Simulation summary

DFT (r2SCAN) gives Co<sub>3</sub>NiSn<sub>2</sub>Y<sub>4</sub> (Cm, no. 8) an atomic volume of 21 Å^3/atom. DFT (r2SCAN) gives a V<sub>Sn</sub> (q = 0) center in NiPdSnZr (F-43m, no. 216) (32-atom cell, from the pure elements) an E<sub>form</sub> of 2.3 eV. r2SCAN+D3(BJ)-ATM predicts that a Te<sub>I</sub> center in ClI<sub>2</sub>Li<sub>3</sub> (Imm2, no. 44) (1 in 10) (remark: doubtful: it includes the strain energy of another functional's geometry) has an energy of substitution of 2.6 eV. PET-OMat-S (machine-learned potential) gives AlGa<sub>2</sub>In<sub>2</sub>N<sub>5</sub> (C2, no. 5) an atomic volume of 13 Å^3/atom.